Calculated properties

At the DFT (r2SCAN) level, an In atom (with a share of the trapped electrons; neighbours O at 2.14, 2.16, 2.28 and 2.58 Å; nearest metal Zn at 2.55 Å; 3.28 Å from the defect) at interstitial H (charge -1; as a hydroxyl; nearest metals Zn at 2.5 Å, Ga at 2.6 Å, Ga at 2.6 Å, Zn at 2.7 Å and In at 3.0 Å) in amorphous InGaZnO4 (remark: a learned potential made the glass; it may ionize in a larger cell; metals trap two of the electrons, and in HSE06 such forms are almost never as stable as charge +1; includes a lasting rearrangement of the glass) shows an excess s-electron population in the atomic sphere over that of the same atom in the absence of the defect of 0.17.